{"compound": "BiNi4O8", "space_group": "R-3", "method": "HSE", "sizes of the largest moments within atomic spheres (Ni) [μB]": 1.67, "sizes of the largest moments within atomic spheres (O) [μB]": 0.13}
{"compound": "Y2FeAlO6", "space_group": "P21/c", "method": "HSE", "sizes of the largest moments within atomic spheres (Fe) [μB]": 4.03, "sizes of the largest moments within atomic spheres (O) [μB]": 0.11}
{"compound": "Na2Ce2TiSiO6(CO3)2", "space_group": "P-1", "method": "HSE", "sizes of the largest moments within atomic spheres (Ce) [μB]": 0.95}
{"compound": "tetragonal double perovskite Sr2FeNbO6", "method": "HSE", "sizes of the largest moments within atomic spheres (Fe) [μB]": 4.06}
{"compound": "Ra3Mn2IrO9", "space_group": "R-3m", "method": "HSE", "sizes of the largest moments within atomic spheres (Mn) [μB]": 3.24, "sizes of the largest moments within atomic spheres (Ir) [μB]": 0.92, "sizes of the largest moments within atomic spheres (O) [μB]": 0.16}
{"compound": "Rb2PdRh2S4", "space_group": "Fmmm", "method": "HSE", "sizes of the largest moments within atomic spheres (Rh) [μB]": 0.70}
{"compound": "Ni2InGeO6", "space_group": "P1", "method": "HSE", "sizes of the largest moments within atomic spheres (Ni) [μB]": 1.67}
{"compound": "Li2PbUCl8", "space_group": "P-1", "method": "HSE", "sizes of the largest moments within atomic spheres (U) [μB]": 1.86}
{"compound": "Ba5Cr3O13", "space_group": "P21", "method": "HSE", "sizes of the largest moments within atomic spheres (Cr) [μB]": 0.77}
{"compound": "Fe2GaCl8", "space_group": "Cm", "method": "HSE", "sizes of the largest moments within atomic spheres (Fe) [μB]": 3.90, "sizes of the largest moments within atomic spheres (Cl) [μB]": 0.21}
{"compound": "FeSO3", "space_group": "R-3", "method": "HSE", "sizes of the largest moments within atomic spheres (Fe) [μB]": 3.49}
{"compound": "Fe2NbBr8", "space_group": "C2/m", "method": "HSE", "sizes of the largest moments within atomic spheres (Fe) [μB]": 3.51, "sizes of the largest moments within atomic spheres (Nb) [μB]": 0.77}
{"compound": "NaMn3Cl8", "space_group": "C2/m", "method": "HSE", "sizes of the largest moments within atomic spheres (Mn) [μB]": 4.47}
{"compound": "Sr3Fe2GeO9", "space_group": "P-3m1", "method": "HSE", "sizes of the largest moments within atomic spheres (Fe) [μB]": 3.55}
{"compound": "Rb2LiVBr6", "space_group": "C2/m", "method": "HSE", "sizes of the largest moments within atomic spheres (V) [μB]": 1.83}
{"compound": "GaUCl5", "space_group": "C2/c", "method": "HSE", "sizes of the largest moments within atomic spheres (U) [μB]": 1.86}
{"compound": "Sr2Mn(BO3)2", "space_group": "R-3m", "method": "HSE", "sizes of the largest moments within atomic spheres (Mn) [μB]": 4.26}
{"compound": "CaCrO2Br", "space_group": "C2/m", "method": "HSE", "sizes of the largest moments within atomic spheres (Cr) [μB]": 2.36}
{"compound": "KCeCr2O8", "space_group": "P-3m1", "method": "HSE", "sizes of the largest moments within atomic spheres (Ce) [μB]": 0.94}
{"compound": "Ni2O3", "space_group": "Ia-3", "method": "HSE", "sizes of the largest moments within atomic spheres (Ni) [μB]": 1.22}
{"compound": "Fe(CO3)(O2)", "space_group": "P1", "method": "HSE", "sizes of the largest moments within atomic spheres (Fe) [μB]": 3.95, "sizes of the largest moments within atomic spheres (O) [μB]": 0.41}
{"compound": "huntite-type YFe3(BO3)4", "space_group": "R32", "method": "HSE", "sizes of the largest moments within atomic spheres (Fe) [μB]": 4.08}
{"compound": "Li2Cu2PoO6", "space_group": "C2/m", "method": "HSE", "sizes of the largest moments within atomic spheres (Cu) [μB]": 0.72, "sizes of the largest moments within atomic spheres (O) [μB]": 0.12}
{"compound": "MgInMoO4", "space_group": "Imma", "method": "HSE", "sizes of the largest moments within atomic spheres (Mo) [μB]": 1.72}